DFT results

When the (111) surface of Cu2P (Fm-3m) (9.4 Å film) is calculated with LDA (remark: doubtful: it includes the strain energy of another functional's geometry), the surface formation energy is 0.9 J m-2.

When TbAl₂Ge₂ (P3̄m1) is calculated with HISS, the calculated E_gap is 0.0 eV.

When a neutral N vacancy (site 1 of 2) in Ti4N3 (I4/mmm) (35-atom cell) is calculated with HSE06, the density of states within about 0.4 eV of the Fermi energy is 0.441 states/eV per atom.

We ran PBEsol+D4 on the (100) surface of CaAl4 (I4/mmm) (8.6 Å film) and found that its surface formation energy is 1.0 J m-2.

We ran r2SCAN on Sn incorporated on the Sb sublattice (Sn_Sb) (site 2 of 2) in RbKSb₂S₄ (C2) (sublattice concentration 1/8) and found that its net spin magnetic moment per cell is 1 Bohr magnetons and its maximum local spin moment is 0.177 Bohr magnetons.

We ran SevenNet-0 (machine-learned potential) on Ru incorporated on the Ir sublattice (Ru_Ir) (next to 12 Ir) in NbIr₇ (Fm3̄m) (sublattice concentration 1/28) and found that its substitution energy E_sub is -0.1 eV.

When bulk Al2S3 (α, P61) is measured, the band gap is 4.1 eV (300 K). We ran HSE06 on the (100) surface of Al2S3 (C2/m) (7.4 Å film) and found that its calculated E_gap is 2.7 eV.

When a neutral Ti vacancy (V_Ti) in Sr₂TiCrO₆ (Fm3̄m) (cell size N_atoms = 40) is calculated with PBEsol, the mean outward NN displacement Δr around the defect is 0.199 Å and the largest displacement magnitude among host-lattice atoms is 0.279 Å.

We ran DD-RSH-CAM on Ga₃Al₃P₄As₂ (P3m1) and found that its calculated widest band gap in the vicinity of the Fermi level is 2.163 eV and its calculated E_gap (HOMO-LUMO) is 2.163 eV.

When a BaAu₃Si(112̄0) slab (R3m) (slab thickness = 16.9 Å) is calculated with HSE06 (remark: doubtful: the cells may differ in a second way, such as a distortion that only some of them made, so their differences needn't come from the stated change), the density of states within about 0.2 eV of the Fermi energy is 0.301 states/eV per atom.

When IrPd₂Te₆ (P3̄1m) is calculated with vdW-DF2, the density of states within about 0.2 eV of the Fermi energy is 0.413 states/eV per atom.

When MgInVCl₆ (P312) is calculated with PBEsol, the total magnetic moment per atom is 0.2 Bohr magnetons per atom.

When Ni incorporated on the Co sublattice (Ni_Co) in inverse Heusler Fe₂CoGe (sublattice concentration 1/8) is calculated with vdW-DF2, the density of states within about 0.4 eV of the Fermi energy is 0.687 states/eV per atom, the near-EF spin polarization is -14.55 %, the net spin magnetic moment per cell is 40.42 Bohr magnetons and the maximum local spin moment is 2.586 Bohr magnetons.

When the (11-20) surface of Hf3NbC2Si2 (P3m1) (4.8 Å film) is calculated with optB88-vdW, the calculated E_gap is 0.0 eV.

We ran HSE06 on a Cd₄SSe₃(010) slab (C2/m) (slab thickness = 5.9 Å) and found that its work function is 5.1 eV.

We ran HISS+SOC on a K₅AuCl₄(010) slab (C2/m) (slab thickness = 8.9 Å) and found that its calculated lowest direct band-gap energy E_dir is 3.881 eV.